Simulation summary

Compound; Space group; Case; Functional; Remark; Result; expt.
CsLaTe2; No. 194; neutral V_{Te} center, 32-atom cell, chemical potentials of the pure elements; HSE06; doubtful: it includes the strain energy of another functional's geometry; formation enthalpy 4.4 eV; -
Ca6PdAu5; No. 65; -; r2SCAN; -; heat of formation -0.8 eV/atom; -
Sn2PtSe6; No. 12; Cl_{Se} center (next to 1 Pt and 2 Sn), 1/18 substitution; r²SCAN+rVV10; -; "calculated largest eigenvalue gap in the neighborhood of the Fermi level 0.636 eV; calculated energy of the lowest unoccupied state relative to the highest occupied state 0.000 eV"; -
YScTa2Ir4Sb2P2; Pm; -; LDA; doubtful: it includes the strain energy of another functional's geometry; heat of formation -0.7 eV/atom; -
Nb6AlSn; No. 200; -; HSE06; doubtful: it includes the strain energy of another functional's geometry; energy of mixing ΔE_mix (reference states: Nb3Al and Nb3Sn, both in space group Pm-3n) 9.999 meV atom⁻¹; -
Au4Ag7; No. 187; Pt_{Au} center (11-fold site), 1/16 substitution; r2SCAN; -; N(E) within ~0.4 eV of EF 0.273 states/eV per atom; -
SrCuNiF6; C2; (100) surface, 5.4 Å film; r²SCAN+rVV10; -; E_surf 0.6 J/m^2; -
W2B; No. 140; F_{B} center, 1/8 substitution; PET-MAD-S 1.6 (machine-learned potential); -; ΔE_sub 3.2 eV; -
Au4In3Sb; No. 25; Ag_{Au} center (next to 2 Au, 3 In and 4 Sb), 1/16 substitution; r²SCAN+SOC; doubtful: it includes the strain energy of another functional's geometry; ΔE_sub 0.4 eV; -
CdZnSeTe; No. 24; Hg_{Zn} center, 1/8 substitution; r²SCAN+SOC; doubtful: it includes the strain energy of another functional's geometry; ΔE_sub 0.9 eV; -
BaMg2Au; No. 160; -; PET-OMAD-S (machine-learned potential); -; heat of formation -0.3 eV/atom; -
Ti5Zn2Al; No. 139; substitutional vanadium on the Ti site (next to 4 Al and 8 Ti), 1/20 substitution; BEEF-vdW; -; N(E) within ~0.4 eV of EF 1.066 states/eV per atom; -
Si4C; C2; P substituting for Si (site 4 of 5), 1 in 32; HSE06; -; "calculated largest eigenvalue gap in the neighborhood of the Fermi level 0.948 eV; calculated energy of the lowest unoccupied state relative to the highest occupied state 0.000 eV"; Si0.8C0.2 (alloy, amorphous): band gap 2.0 eV (film, plasma-deposited from SiH4 and C2H4)
Ti3PdAl2; -; thin (100)-oriented layer, thickness ≈ 10 Å, indexed as {110} in the underlying tetragonal cell, Ga substituted for the outermost Al; PBEsol; -; work function 4.0 eV; -
Ba2SrCa; P4mm; (110) surface, 16.9 Å film; HSE06; doubtful: it includes the strain energy of another functional's geometry; E_surf 0.4 J/m^2; -
RbZnP; P63/mmc; (11-20) surface, 10.1 Å film; PBEsol; -; conduction band minimum below the vacuum level 2.4 eV; -
MnSc2FeO6; No. 148; -; LAK; "not the ground state; doubtful: it includes the strain energy of another functional's geometry"; heat of formation -2.8 eV/atom; -
Ca2Ag; I4/mmm; (100) surface, 9.2 Å film; HISS; -; work function 3.1 eV; -
Cr3HfTi2N6; No. 156; neutral V_{Ti} center (site 2 of 2), cell size N_atoms = 48; PBEsol; -; "N(E) within ~0.4 eV of EF 0.453 states/eV per atom; spin polarisation near the Fermi level 21.75 %; net μ_spin per cell 27.09 μB; maximum local spin moment 2.158 μB"; -
FeCo2Ni; R3m; (11-20) surface, 4.9 Å film; BLYP; -; "N(E) within ~0.2 eV of EF 1.118 states/eV per atom; spin polarisation near the Fermi level -68.67 %; maximum local spin moment 3.003 μB"; -
RbMgSb; No. 129; -; HSE06; -; calculated E_gap 1.6 eV; -
Zr2AlSi2; -; thin (100)-oriented layer, thickness ≈ 8 Å, indices referred to the ordered cell, Sn substituted for the outermost Al; PBEsol+D3(BJ)-ATM; -; N(E) within ~0.2 eV of EF 0.439 states/eV per atom; -
NiAs-type AlP; No. 194; -; r2SCAN; -; "a 3.594 Å; c 5.697 Å"; -
YPd5Sn; No. 123; -; WC; -; N(E) within ~0.4 eV of EF 0.214 states/eV per atom; -
NiCu5; P-3m1; (10-10) surface, 4.3 Å film; HSE06; -; net magnetization 0.2 μ_B/atom; -
Ti3NiGe2Si2; No. 6; Mn_{Ni} center, 1/4 substitution; PBEsol; -; "N(E) within ~0.4 eV of EF 0.607 states/eV per atom; spin polarisation near the Fermi level -0.33 %; net μ_spin per cell 2.161 μB; maximum local spin moment 2.198 μB"; -
Ir4Zn5; No. 139; (1 1 0)-oriented surface, d_slab = 22.5 Å; HSE06; -; work function 5.1 eV; -
BaGeAs2O8; No. 12; neutral V_{As} center, cell size N_atoms = 36; AM05; -; "net μ_spin per cell 1 μB; maximum local spin moment 0.443 μB"; -
YbNi4Cd; No. 216; Cu_{Ni} center, 1/16 substitution; PET-OMat-S (machine-learned potential); -; ΔE_sub 0.1 eV; -
KNa2YBr5Cl; No. 1; -; HSE06; -; calculated E_gap 5.8 eV; -
In3Te; Pnma; (001) surface, 9.7 Å film; r2SCAN; doubtful; E_surf 0.3 J/m^2; -
Rh2Zn; No. 139; (0 0 1)-oriented surface, d_slab = 5.5 Å; r²SCAN+rVV10; -; work function 5.1 eV; -